PET-OMat-S (machine-learned potential) run on C2 Nb1 Si1 (#186), neutral Si antisite on the C site (Si_C) (next to 1 Nb and 3 Si), 32 atoms per supercell, pure elements as reference finished: formation energy = 1.68 eV
r²SCAN+D3(BJ) run on Br3 Cs2 Ge2 I3 (#8), neutral native Br interstitial (Brᵢ), 30 atoms per supercell, pure elements as reference (remark: doubtful: it includes the strain energy of another functional's geometry) finished: formation energy = 0.40 eV
PBEsol run on ordered In₀.₂Ga₀.₈P (#8), neutral vacancy on the Ga sublattice (V_Ga) (site 3 of 4), 30 atoms per supercell, pure elements as reference (remark: doubtful) finished: formation energy = 4.20 eV
WC run on ordered W₀.₅Mo₀.₅Ru₃ (#187), neutral vacancy on the Ru sublattice (V_Ru) (site 2 of 2), 24 atoms per supercell, pure elements as reference (remark: doubtful: it includes the strain energy of another functional's geometry) finished: formation energy = 2.93 eV
vdW-DF-C09 run on Cd3 S2 Se3 Te1 Zn3 (#157), neutral vacancy on the Cd sublattice (V_Cd), 36 atoms per supercell, pure elements as reference (remark: doubtful: it includes the strain energy of another functional's geometry) finished: formation energy = 3.29 eV
PBE run on Zn2STe (R3m), neutral Te vacancy, 28-atom cell, from the pure elements (remark: doubtful: it includes the strain energy of another functional's geometry) finished: formation energy = 1.33 eV
PBE run on scheelite-type lutetium orthovanadate (#88), neutral H in an interstitial position (Hᵢ), 24 atoms per supercell, pure elements as reference finished: formation energy = 0.78 eV
PBEsol run on La1 Nb2 O8 Y1 (#5), neutral native Nb interstitial (Nbᵢ), 24 atoms per supercell, pure elements as reference (remark: doubtful: it includes the strain energy of another functional's geometry) finished: formation energy = 2.08 eV
r2SCAN run on C2 Hf1 Si1 (#160), neutral Si antisite on the C site (Si_C) (next to 3 Hf and 1 Si), 28 atoms per supercell, pure elements as reference (remark: doubtful: a label or description may not fit the structure that was computed) finished: formation energy = 2.75 eV
WC run on diamond cubic silicon, neutral Li in an interstitial position (Liᵢ), 54 atoms per supercell, pure elements as reference (remark: doubtful: it includes the strain energy of another functional's geometry) finished: formation energy = 0.27 eV
PET-OMAD-S (machine-learned potential) run on Cu2TlTe2 (I4/mmm), neutral Tl-on-Cu antisite, 25-atom cell, from the pure elements finished: formation energy = 0.85 eV
MACE-MPA-0 (machine-learned potential) run on tantalum pentoxide (#12), neutral vacancy on the O sublattice (V_O) (site 2 of 3), supercell size: 28 atoms, chemical potential limit: O-rich finished: formation energy = 5.82 eV
PW91 run on gallium phosphide (#166), neutral Ga antisite on the P site (Ga_P), 28-atom supercell at +0.75% equibiaxial strain parallel to (0001), P-rich growth conditions (remark: doubtful: it includes the strain energy of another functional's geometry) finished: formation energy = 2.45 eV
PBEsol run on barium titanate (#6), neutral vacancy on the Ba sublattice (V_Ba), 30 atoms per supercell, pure elements as reference finished: formation energy = 8.98 eV
SevenNet-l3i5 (machine-learned potential) run on CsCl-type VMn, neutral vanadium antisite on the Mn site, supercell size: 32 atoms, chemical potential limit: Mn-rich finished: formation energy = 1.08 eV
PBEsol run on MoPt2 (Immm), neutral Pt-on-Mo antisite, 27-atom cell, Pt-rich finished: formation energy = -0.09 eV